With r²SCAN, we obtain for a substitutional Ag impurity at the Mg site (AgMg) (site 2 of 2) in rhombohedral Mg2ZnWO6 (space group R3) (1 in 8) a total spin moment per cell of 1 μ_B and a largest local magnetic moment (spin contribution) of 0.438 μ_B.
With r²SCAN, we obtain for trigonal SrCa2O3(10-10) (space group P-3m1) (9.0 Å film) a specific surface energy of 2.04 J/m².
With r2SCAN+D3(BJ), we obtain for orthorhombic TaW3Se8 (space group Imm2) an average DOS within approximately ±0.4 eV of the Fermi level of 0.267 states/eV per atom.
Calculations on Nb substituting for Ta in TaWCo9Cu (space group R3m) (1 in 4) with r2SCAN+rVV10 (remark: doubtful: it includes the strain energy of another functional's geometry) yield a substitutional energy of 0.25 eV.
With r2SCAN+rVV10, we obtain for a neutral W-on-Cr antisite (W_Cr) in hexagonal CrV2WN4 (space group P-6m2) (32-atom cell, from the pure elements) an E_form of 0.08 eV.
Calculations on orthorhombic Sc5SbSe4(100) (space group Immm) (11.0 Å film) with MACE-MPA-0 (machine-learned potential) yield a specific surface energy of 0.34 J/m².
Calculations on a neutral Ba vacancy (VBa) in orthorhombic BaCu2Al3 (space group Cmcm) (24-atom cell, from the pure elements) with HSE06 (remark: doubtful: it includes the strain energy of another functional's geometry) yield an E_form of 2.25 eV.
With r²SCAN, we obtain for tetragonal YFeB(100) (space group P4/nmm) (12.3 Å film) (remark: doubtful: it includes the strain energy of another functional's geometry) a specific surface energy of 2.14 J/m².
Calculations on tetragonal VRh3Ga2 (space group P4/mmm) with r²SCAN yield an a-axis length of 2.855 Å, a cell length c of 9.933 Å, a density of 10.23 g/cm^3, a mean nearest-neighbour distance of 2.597 Å and a smallest interatomic separation of 2.582 Å.
With OFR2, we obtain for neutral C in an interstitial position (C_i) in tetragonal ScZr4In5 (space group P4/mmm) (40-atom cell) an average DOS within approximately ±0.4 eV of the Fermi level of 0.678 states/eV per atom.
With GGA-PBEsol, we obtain for trigonal U2SbN2(11-20) (space group P-3m1) (3.8 Å film) a mean nearest-neighbour distance of 2.290 Å, a geometric slab thickness excluding atomic radii of 2.323 Å and a smallest interatomic separation of 2.095 Å.
Calculations on tetragonal Ta4NbGe3(100) (space group I4/mcm) (10.1 Å film) with SevenNet-l3i5 (machine-learned potential) yield a specific surface energy of 2.04 J/m².
Calculations on a substitutional Na impurity at the Ca site (NaCa) in tetragonal CaHfPd6 (space group P4/mmm) (1 in 4) with r²SCAN yield a substitutional energy of 2.02 eV.
With r²SCAN, we obtain for triclinic KCN6O2(010) (space group P-1) (12.1 Å film) a specific surface energy of 0.13 J/m².
With r²SCAN, we obtain for rhombohedral Cr3GaHfSe8 (space group R3m) an a-axis length of 7.465 Å and a cell length c of 18.26 Å.
Calculations on 2H-BaNiO3 (space group P63/mmc) with r²SCAN yield an a-axis length of 5.650 Å and a cell length c of 4.779 Å. Experiment gives BaNiO3 (P63/mmc) a = 5.631, c = 4.808 Å (hexagonal).
With LDA, we obtain for a neutral Rb-on-K antisite in RbKMgH4 (space group I4mm) (63-atom cell, from the pure elements) (remark: doubtful: it includes the strain energy of another functional's geometry) an E_form of -0.01 eV.
Calculations on a (100) film of Pd7Cu5 (about 7 Å thick ({10-10} on the underlying hexagonal axes), with Li for the outermost Cu) with GGA-PBEsol yield a work function Φ of 4.58 eV.
With r²SCAN, we obtain for tetragonal Au5Cu4(001) (space group I4/mmm) (3.6 Å film) a specific surface energy of 1.36 J/m².
With optB88-vdW, we obtain for rhombohedral Nb2W5(0001) (space group R-3m) (6.4 Å film) an average DOS within approximately ±0.2 eV of the Fermi level of 1.097 states/eV per atom.
Calculations on a neutral La vacancy (VLa) in tetragonal Sr2LaMn2O7 (space group I4mm) (48-atom cell) with WC (remark: doubtful: the average over energy may be far from the value at the Fermi level itself, and can even change the other way) yield an average DOS within approximately ±0.4 eV of the Fermi level of 0.160 states/eV per atom.
Calculations on rhombohedral Sc5C (space group R-3m) with r2SCAN+D3(BJ) yield an average DOS within approximately ±0.2 eV of the Fermi level of 1.379 states/eV per atom.
With PBEsol+D3, we obtain for monoclinic mercury(I) sulfate (space group P2/c) a calculated maximum gap around the Fermi energy of 1.964 eV and a calculated energy gap between occupied and unoccupied states of 1.964 eV.
With ωB97X, we obtain for a substitutional O impurity at the Br site (OBr) in orthorhombic RbAgH2Br4 (space group I222) (1 in 16) a calculated energy gap between occupied and unoccupied states of 6.062 eV, a total spin moment per cell of 1 μ_B and a largest local magnetic moment (spin contribution) of 0.368 μ_B.